DFT results

formula & space group & system & functional & result \\
\hline
Cu2NCl & P3m1 & - & PET-OMat-S (machine-learned potential) & lowest optical phonon at the zone centre (negative if imaginary) 56.91 cm⁻¹ \\
Sc2InN3 (scandium indium nitride) & Immm & - & GGA-PBE & lowest optical phonon at the zone centre (negative if imaginary) 129.8 cm⁻¹ \\
diamond (C) & - & (001) biaxial strain, ε = +2% & AIREBO (force field) & lowest optical phonon at the zone centre (negative if imaginary) 1514 cm⁻¹ \\
AlGa2P2As & Imm2 & - & PET-OMAD-S (machine-learned potential) & lowest optical phonon at the zone centre (negative if imaginary) 88.10 cm⁻¹ \\
RbKSb2O6 & P4/mmm & - & MACE-MPA-0 (machine-learned potential) & lowest optical phonon at the zone centre (negative if imaginary) 121.7 cm⁻¹ \\
Gd-Mn-Co-Pb compound Gd2MnCoPb2 & P-4m2 & - & MACE-MPA-0 (machine-learned potential) & lowest optical phonon at the zone centre (negative if imaginary) 21.51 cm⁻¹ \\
AgBiO2 (silver bismuth oxide) & P4mm & at 1.5 GPa & GGA-PBEsol & lowest optical phonon at the zone centre (negative if imaginary) 97.20 cm⁻¹ \\
BaSrTa2O6 (barium strontium tantalum oxide) & Fm-3m & - & SevenNet-0 (machine-learned potential) & lowest optical phonon at the zone centre (negative if imaginary) 74.99 cm⁻¹ \\
GeSb2Se2Te2 & - & ultrathin sheet, +1.5% uniaxial strain along the shortest lattice vector, other dimensions fixed & rVV10 & lowest optical phonon at the zone centre (negative if imaginary) 27.53 cm⁻¹ \\
ZnSiN2 & R3m & on the lattice of ZnGeN2 & GGA-PBE & lowest optical phonon at the zone centre (negative if imaginary) 170.9 cm⁻¹ \\
SnGeSi4 & P3m1 & -1.5% uniaxial strain along [1-100] & DFT-LDA & lowest optical phonon at the zone centre (negative if imaginary) 61.74 cm⁻¹ \\
Si3H & - & ultrathin sheet, biaxial strain ε_∥ = -2% & DFT-LDA & lowest optical phonon at the zone centre (negative if imaginary) 66.88 cm⁻¹ \\
Rb-Bi-Pb compound Rb2BiPb3 & R-3m & - & SevenNet-l3i5 (machine-learned potential) & lowest optical phonon at the zone centre (negative if imaginary) -50.49 cm⁻¹ \\
Al3Sn & P63/mmc & - & PET-OMAD-S (machine-learned potential) & lowest optical phonon at the zone centre (negative if imaginary) 53.26 cm⁻¹ \\
TiMoN2 (titanium molybdenum nitride) & P63/mmc & - & GGA-PBE & lowest optical phonon at the zone centre (negative if imaginary) 126.3 cm⁻¹ \\
CsP4F13 & I-4 & - & GGA-PBEsol & lowest optical phonon at the zone centre (negative if imaginary) 31.36 cm⁻¹; mean electronic relative permittivity 2.124; long-wavelength refractive index (mean over directions) 1.458; birefringence (extraordinary less ordinary index) 0.034 \\
MgCdPI & P3m1 & (0001) biaxial strain, ε = +1% & PET-OMAD-S+D3(BJ) (machine-learned potential) & lowest optical phonon at the zone centre (negative if imaginary) 35.79 cm⁻¹ \\
RbO3Br & R3m & - & GGA-PBE & lowest optical phonon at the zone centre (negative if imaginary) 64.86 cm⁻¹ \\
SiSn & P63mc & uniaxially strained by -1% along [1-100] & GGA-PBE & lowest optical phonon at the zone centre (negative if imaginary) 48.55 cm⁻¹ \\
Bi2RuAlO6 (bismuth ruthenium aluminum oxide) & P4/mmm & - & CHGNet 0.3.0 (machine-learned potential) & lowest optical phonon at the zone centre (negative if imaginary) -287.2 cm⁻¹ \\
ScAgTi2O6 (scandium silver titanium oxide) & I-42m & - & MACE-MPA-0 (machine-learned potential) & lowest optical phonon at the zone centre (negative if imaginary) -234.0 cm⁻¹ \\
wurtzite CuCl & P63mc & +1.6% uniaxial strain along [1-100], other dimensions held & PET-OMAD-S+D3(BJ) (machine-learned potential) & lowest optical phonon at the zone centre (negative if imaginary) 22.28 cm⁻¹ \\
In2NP & Pmc21 & uniaxial ε_[100] = +2%, ε_⊥ = 0 & SevenNet-l3i5+D3(BJ) (machine-learned potential) & lowest optical phonon at the zone centre (negative if imaginary) 60.29 cm⁻¹ \\
Hg2TeS & P-4m2 & - & GGA-PBE & lowest optical phonon at the zone centre (negative if imaginary) 19.64 cm⁻¹ \\